{"formula": "MoCs₂OF₅", "sg": "I4mm", "xc": "GGA-PBEsol", "remark": "without LO-TO splitting", "highest zone-center phonon [cm-1]": 936}